Relaxed structures from a DFT study of an ordered monolayer of the aminosilane C15H35NOSi (O-H* + R-SiMe2(NMe2) → O-SiMe2R* + HNMe2, R = 11-hydroxyundecyl) on β-Si3N4(0001) with 6.0 OH and 6.0 NH per nm²; 2 molecules per nm², 1 per cell

They can include metastable forms, forms that only their symmetry keeps from distorting, and reference structures, such as a clean host or a free molecule. Many lattices were held, and may come from another functional. Learned potentials proposed many of the starting structures, and made any amorphous part.

A slab (13 C, 40 H, 20 N, 4 O and 16 Si atoms), relaxed in rev-vdW-DF2 with the first 20 atoms held:
93
Lattice="6.5791 3.7984 0 -6.5791 3.7984 0 0 0 48" pbc="T T F"
H 1.971 1.461 1
H 4.328 4.775 1
H 0.28 5.159 1
H -0.657 2.727 1.36
H -3.89 3.005 1.359
H -2.033 5.664 1.36
Si 1.52 2.207 2.197
N -0.203 2.392 2.197
N -4.406 2.779 2.197
N 2.193 3.798 2.197
Si 3.908 4.011 2.197
Si 1.152 5.177 2.197
N -1.97 6.225 2.197
N 1.97 1.372 3.649
Si -1.152 2.42 3.649
Si -3.908 3.586 3.649
N -2.193 3.798 3.649
N 4.406 4.818 3.649
N 0.203 5.205 3.649
Si -1.52 5.389 3.649
Si 1.512 2.205 5.109
N -0.219 2.392 5.11
N -4.391 2.788 5.106
N 2.191 3.801 5.136
Si 3.915 4.004 5.12
Si 1.153 5.189 5.112
N -1.964 6.208 5.115
N 1.968 1.381 6.564
Si -1.15 2.399 6.588
Si -3.91 3.596 6.575
N 4.413 4.788 6.594
N 0.221 5.24 6.578
Si -1.505 5.384 6.589
N -2.19 3.791 6.678
Si 1.543 2.213 8.041
N -0.14 2.414 7.964
N -4.384 2.729 8.003
N -2.008 6.219 8.031
Si 3.918 4.019 8.08
Si 1.145 5.146 8.057
N 2.207 3.795 8.198
H -3.575 2.626 8.628
H -2.532 5.584 8.654
H -0.601 2.753 8.81
H -4.702 4.179 9.195
H -0.621 5.775 9.191
O 2.065 1.343 9.349
O 4.414 4.873 9.378
O 0.161 5.192 9.376
H -2.915 3.756 10.744
H -1.141 3.558 10.844
Si -2.307 1.338 11.036
H 1.757 5.115 11.148
C -2.106 3.187 11.232
H 2.436 3.494 11.409
H -0.66 7.109 11.447
H 0.821 1.541 11.462
C 2.588 4.566 11.617
C 5.611 4.221 11.999
H -2.136 3.443 12.302
C 0.272 1.253 12.376
H 2.521 4.709 12.71
H -3.547 5.287 12.673
H -0.041 2.199 12.858
H -5.093 3.333 12.887
H 5.129 3.851 12.926
C -5.36 4.315 13.326
H -1.297 4.926 13.601
C -4.078 5.094 13.625
H 2.245 2.292 14.032
H -3.069 3.301 14.299
H -5.896 4.094 14.269
H 1.002 4.562 14.401
C -3.134 4.368 14.588
C -1.722 4.956 14.623
H -1.759 6.028 14.891
H 3.398 4.249 15.118
H -0.808 3.134 15.37
C 0.67 4.712 15.447
C -0.772 4.222 15.572
H -3.57 4.371 15.607
H 0.709 5.805 15.616
H 1.579 2.918 16.244
C 3.098 4.465 16.161
H 3.182 5.559 16.29
C 1.654 4.014 16.387
H -1.121 4.342 16.617
O 5.412 4.223 16.732
H 4.004 2.684 16.991
C 4.086 3.784 17.09
H 6.06 3.725 17.261
H 1.36 4.206 17.437
H 3.865 4.047 18.144

A slab (13 C, 40 H, 20 N, 4 O and 16 Si atoms), relaxed in rev-vdW-DF2 with the first 20 atoms held:
93
Lattice="6.5791 3.7984 0 -6.5791 3.7984 0 0 0 48" pbc="T T F"
H 1.971 1.461 1
H 4.328 4.775 1
H 0.28 5.159 1
H -0.657 2.727 1.36
H -3.89 3.005 1.359
H -2.033 5.664 1.36
Si 1.52 2.207 2.197
N -0.203 2.392 2.197
N -4.406 2.779 2.197
N 2.193 3.798 2.197
Si 3.908 4.011 2.197
Si 1.152 5.177 2.197
N -1.97 6.225 2.197
N 1.97 1.372 3.649
Si -1.152 2.42 3.649
Si -3.908 3.586 3.649
N -2.193 3.798 3.649
N 4.406 4.818 3.649
N 0.203 5.205 3.649
Si -1.52 5.389 3.649
Si 1.512 2.205 5.11
N -0.218 2.393 5.109
N -4.392 2.788 5.106
N 2.192 3.8 5.136
Si 3.915 4.003 5.12
Si 1.153 5.189 5.112
N -1.964 6.207 5.115
N 1.967 1.381 6.566
Si -1.15 2.4 6.587
Si -3.912 3.596 6.575
N 4.416 4.787 6.593
N 0.222 5.238 6.577
Si -1.504 5.382 6.589
N -2.192 3.791 6.676
Si 1.541 2.212 8.044
N -0.14 2.422 7.961
N -4.386 2.728 8.002
N -2.004 6.216 8.033
Si 3.923 4.018 8.078
Si 1.148 5.141 8.056
N 2.213 3.792 8.195
H -3.579 2.63 8.632
H -2.528 5.582 8.656
H -0.606 2.738 8.813
H -4.719 4.179 9.199
H -0.611 5.769 9.194
O 2.043 1.343 9.358
O 4.427 4.875 9.376
O 0.166 5.179 9.378
H -3.285 3.578 10.871
H -1.504 3.604 10.97
Si 4.234 5.044 11.043
H 1.761 4.709 11.141
H 2.619 3.151 11.238
C -2.412 3.095 11.34
H 0.051 0.685 11.453
H -0.949 5.99 11.515
C 2.65 4.208 11.555
C 5.682 4.314 12.001
H -2.477 3.3 12.422
C -1.031 6.635 12.408
H 2.581 4.233 12.654
H 4.542 2.648 12.829
H 0.108 4.138 12.796
H -0.819 1.133 12.92
H 1.025 6.45 13.063
C 0.014 6.193 13.437
H 1.547 2.445 13.672
C -0.041 4.694 13.74
H -1.054 4.424 14.093
H -3.584 4.378 14.434
H -0.131 6.776 14.368
H 1.958 4.755 14.567
C 1.264 2.718 14.707
C 1.005 4.225 14.757
H 0.33 2.162 14.913
H -2.124 2.427 15.135
H 3.282 2.837 15.496
C -3.894 4.554 15.484
H -4.815 3.956 15.623
C 2.363 2.24 15.658
H 0.7 4.527 15.78
C -2.469 2.564 16.177
H -1.893 4.654 16.301
H 3.202 5.744 16.29
C -2.804 4.037 16.423
O -1.12 0.667 16.738
H 2.063 2.436 16.707
H -0.481 2.648 17.029
C -1.397 2.032 17.11
H -0.37 0.344 17.269
H -3.128 4.175 17.473
H -1.747 2.081 18.161

A slab (13 C, 40 H, 20 N, 4 O and 16 Si atoms), relaxed in rev-vdW-DF2 with the first 20 atoms held:
93
Lattice="6.5791 3.7984 0 -6.5791 3.7984 0 0 0 48" pbc="T T F"
H 1.971 1.461 1
H 4.328 4.775 1
H 0.28 5.159 1
H -0.657 2.727 1.36
H -3.89 3.005 1.359
H -2.033 5.664 1.36
Si 1.52 2.207 2.197
N -0.203 2.392 2.197
N -4.406 2.779 2.197
N 2.193 3.798 2.197
Si 3.908 4.011 2.197
Si 1.152 5.177 2.197
N -1.97 6.225 2.197
N 1.97 1.372 3.649
Si -1.152 2.42 3.649
Si -3.908 3.586 3.649
N -2.193 3.798 3.649
N 4.406 4.818 3.649
N 0.203 5.205 3.649
Si -1.52 5.389 3.649
Si 1.512 2.203 5.109
N -0.219 2.393 5.11
N -4.39 2.786 5.107
N 2.191 3.799 5.138
Si 3.913 4.005 5.117
Si 1.152 5.188 5.113
N -1.963 6.21 5.115
N 1.969 1.376 6.562
Si -1.149 2.404 6.588
Si -3.909 3.591 6.577
N 4.407 4.799 6.586
N 0.221 5.234 6.579
Si -1.504 5.39 6.592
N -2.19 3.796 6.685
Si 1.544 2.201 8.04
N -0.139 2.404 7.964
N -4.388 2.72 8.004
N -1.998 6.238 8.034
Si 3.912 4.035 8.069
Si 1.142 5.135 8.061
N 2.206 3.784 8.201
H -3.582 2.607 8.635
H -2.521 5.603 8.657
H -0.601 2.735 8.814
H -4.679 4.151 9.167
H -0.612 5.752 9.212
O 2.066 1.318 9.338
O 4.37 4.942 9.359
O 0.163 5.159 9.385
H 0.149 1.477 10.891
H 3.398 2.447 10.954
Si 4.353 4.756 11.041
H -1.406 6.193 11.218
H 1.913 5.264 11.311
H -3.679 2.951 11.436
C 4.245 2.941 11.457
C -0.604 1.66 11.681
C 2.861 5.677 11.697
H -0.662 2.762 11.787
H 1.934 1.171 12.298
H 4.085 2.839 12.542
H 2.839 5.61 12.799
H 6.411 3.717 12.92
C -0.084 1.02 12.986
C 1.384 1.369 13.235
H 1.482 2.459 13.409
H -2.607 4.468 13.358
H -0.709 1.325 13.848
H -4.677 3.312 14.223
H -0.337 4.145 14.21
C -4.505 4.396 14.365
C -3.003 4.688 14.369
H -2.856 5.777 14.514
H 2.04 4.034 15.009
H -2.242 2.855 15.237
C -0.671 4.358 15.246
H -4.951 4.654 15.344
C -2.14 3.948 15.387
H -0.601 5.456 15.373
H 4.435 3.943 15.736
H 0.253 2.591 16.091
C 1.729 4.178 16.063
C 0.287 3.689 16.229
H 1.759 5.27 16.241
H -2.485 4.162 16.416
H 2.73 2.392 16.783
C 4.144 3.997 16.807
C 2.728 3.477 16.985
H 4.204 5.058 17.117
H -0.052 3.887 17.264
O 5.026 3.186 17.604
H 5.908 3.599 17.607
H 2.43 3.604 18.04
